DFT results

According to DFT (PBEsol), ordered Na0.5Li0.5Se (P6_3/mmc) (remark: without LO-TO splitting) has a highest Γ-point phonon frequency of 254 cm-1.
At the DFT (PBE) level, HfZrTi2O8 (Pmmm) (+1% biaxial strain in the (001) plane) shows an atomic volume of 12 Å^3/atom.
At the DFT (PBEsol) level, vacancy-ordered double perovskite cesium hexaiodotellurate(IV) (+3.6% shear strain between [110] and [001]) shows an average high-frequency dielectric constant of 5.952 and a mean long-wavelength refractive index of 2.440.
At the AM05 level, cubic double perovskite ScPb2SbO6 (remark: doubtful) shows a hole conductivity effective mass (directional harmonic mean) of 0.828 m₀.
At the DFT (PBEsol) level, Ti2CN (R-3m) shows an electronic DOS in a window of about ±0.2 eV centered on the Fermi energy of 0.335 states/eV per atom and an average Fermi velocity of 5.959 10⁵ m/s.
At the AM05 level, TiTa2 (Fd-3m) shows an electronic DOS in a window of about ±0.2 eV centered on the Fermi energy of 2.209 states/eV per atom, a spin polarization P close to the Fermi level of -11.42 % and a maximum spin magnetic moment on a single atom of 0.263 μB.
According to GFN1-xTB (tight binding), ordered AlP0.5As0.5 (P3m1) (-2.4% uniaxial strain along [0001]) has an atomic volume of 21 Å^3/atom.
According to DFT (PBE), SiHfCN (P4/mmm) has an elastic-constant Debye temperature T_D of 532.0 K.
At the DFT (PBEsol) level, K2NaGaAs2 (Ibam) (-3% biaxial strain in the (001) plane, other dimensions held) (remark: without LO-TO splitting) shows a highest Γ-point phonon frequency of 236 cm-1.
At the PET-MAD-S 1.6 (machine-learned potential) level, AuAlS3 (Cc) shows an atomic volume of 20 Å^3/atom.
At the DFT (PBEsol) level, Fe3Si (Fm-3m) (remark: doubtful: it includes the strain energy of another functional's geometry) shows a formation energy per atom of -0.4 eV/atom. When Fe3Si (Fm-3m) is measured, the formation enthalpy is -93.8 kJ/mol (298 K).
According to optB86b-vdW, Heusler Cu2NiSn has an electronic DOS in a window of about ±0.2 eV centered on the Fermi energy of 0.423 states/eV per atom and an average Fermi velocity of 7.590 10⁵ m/s.